Formula	Space group	Case	Theory	Remark	Result
monoclinic Al₅Mg₃ScC₆	Cm	-	r²SCANh, of the electrons alone, at long wavelengths	-	optical anisotropy Δn 0.300; index of refraction 2.853
monoclinic Sn₅AlNa	P2₁	-	r²SCAN+rVV10	-	highest principal lattice thermal conductivity (LTC) at 300 K from an r2SCAN phonon BTE calculation 1.44 W m-1 K-1
hexagonal AgCu₃Li₃	P6̄m2	-	r2SCAN	-	magnetic moment per atom 0.00 Bohr magnetons per atom
Ti8C7	Fm-3m	-	r2SCAN	-	r2SCAN square-wire resistivity ρ (w = 8 nm, T = 300 K) 81.4 μΩ·cm
rhombohedral Mg₂TlSbO₆	R3	-	evGW0	-	theoretical energy band gap 3.92 eV
(Se6)(Te3Se3)	R3	-	HSE06	-	theoretical minimum direct band gap 1.89 eV; theoretical band-gap energy (incl. SOC) 1.65 eV
tetragonal Li₂GeV₂O₈	P4̄	(110) surface plane	r2SCAN	perhaps lowered by a distortion	E_surf 0.93 J m⁻²
monoclinic InZnCdOF₅	P2₁/c	-	HSE06	-	theoretical minimum direct band gap 3.20 eV
hexagonal MgTeS₃	P6₃	-	r²SCAN+rVV10	-	enthalpy of formation -0.59 eV/atom
orthorhombic BiSnAg₆	Pmm2	-	r2SCAN	-	bulk modulus K 82 GPa
Li3GaGe2	Cmcm	-	r²SCAN, from the optical spectrum	-	free-carrier plasma frequency ωp 5.88 eV
trigonal Sc₄CaB₄ON₂	P3̄m1	spin-orbit: if heavy	r2SCAN	-	smallest principal value of the phonon-limited resistivity tensor at 300 K 17.39 μΩ·cm; ratio of the largest to the smallest principal resistivity 215.98; ρph(77 K) from Ziman's formula (r2SCAN, with any SOC correction) 0.83 μΩ·cm; temperature coefficient of the phonon-limited resistivity at 300 K (r2SCAN, with any spin-orbit correction) 0.519 % per K; r2SCAN Drude scattering time τ of electrons at 300 K, including any SOC correction 18.9 fs; unscreened plasma frequency (r2SCAN, spin-orbit corrected where applicable) 3.15 eV
cubic CuLi₆H₈	Fm3̄m	-	r2SCAN	-	crystallographic density Dx 1.53 g/cm³; cohesive energy per atom 2.43 eV/atom; total DOS at the Fermi energy 0.109 per eV per atom
tetragonal TiSc₂N₃	I4/mmm	-	r2SCAN	-	enthalpy of formation -2.08 eV/atom
hexagonal ZnCu₂Y	P6₃/mmc	-	r2SCAN	-	crystallographic density Dx 6.87 g/cm³; signed distance to the hull of all other phases (positive above) 19 meV/atom; cohesive energy per atom 3.62 eV/atom; total DOS at the Fermi energy 0.69 per eV per atom
orthorhombic VTl₂O₃	Pnma	-	r²SCAN+U	-	elastic shear modulus 8 GPa; modulus of elasticity 20 GPa
trigonal Sn₄Ba₂Te₅Se	P3̄m1	-	r²SCAN+rVV10	-	crystallographic density Dx 5.91 g/cm³; signed distance to the hull of all other phases (positive above) 36 meV/atom; cohesive energy per atom 3.70 eV/atom
orthorhombic ScCa₃Ge₄	Pmm2	-	r2SCAN	-	enthalpy of formation -0.72 eV/atom
tetragonal Ni₄TbP₂	P4₂/mnm	-	r2SCAN	-	enthalpy of formation -0.86 eV/atom
rhombohedral InCdAu	R3̄m	-	r2SCAN	-	plasma frequency anisotropy ωp,mid/ωp,max along the principal axes 1; solar absorption efficiency of a flat surface 21 %; T_vis (daylight, 10 nm thick film) 26 %; plasmonic figure of merit −ε′/ε″ at 350 nm 2.05; reflectivity at 350 nm 75 %; ΔR between polarizations at 350 nm 2 points
monoclinic Sn₂Zn₂As₃P	C2	(100) surface plane	r²SCAN+rVV10	may be polar	E_surf 1.09 J m⁻²
monoclinic AlCsSeS	P2₁/c	-	r2SCAN	-	magnetic moment per atom 0.00 Bohr magnetons per atom
Na2PbCd3O6	P3112	temperature: 300	Boltzmann equation in r²SCAN	-	BTE-calculated mean phonon thermal conductivity κph at 300 K using the r²SCAN functional 2.81 W m-1 K-1; minimum principal component of κph(300 K) from the BTE at the r²SCAN level 2.10 W m-1 K-1; max/min LTC anisotropy at 300 K (DFT-r2SCAN + BTE) 1.51; mean relative phonon linewidth at 300 K (r2SCAN) 3.7 %; relative coherence contribution to the lattice thermal conductivity at 300 K (r2SCAN) 19 %
Rb2ZrAs2	Ibam	-	r2SCAN	-	enthalpy of formation -0.87 eV/atom
cubic Be₂NiV	Fm3̄m	-	PBEsol	-	crystallographic density Dx 5.49 g/cm³; signed distance to the hull of all other phases (positive above) 190 meV/atom; total DOS at the Fermi energy 0.87 per eV per atom
HgGa2SiAs4	I-4	-	r²SCAN+rVV10	-	V/N 23.1 Å³/atom
tetragonal BiSnYLi	P4/nmm	-	r2SCAN	-	V/N 25.2 Å³/atom
beta-manganese sulfide	F4̄3m	-	r2SCAN	-	magnetic moment per atom 0.00 Bohr magnetons per atom
triclinic InCsSi₇Te₁₂	P1	-	HSE06	-	V/N 48.8 Å³/atom
cubic PtSiS	P2₁3	-	optB86b-vdW	-	V/N 16.4 Å³/atom
trigonal GaPtLi	P3̄m1	(0001) surface plane	PBEsol	-	E_surf 1.03 J m⁻²
tetragonal Ti₃MgN₄	I4/mmm	-	r2SCAN	-	theoretical energy band gap 0.00 eV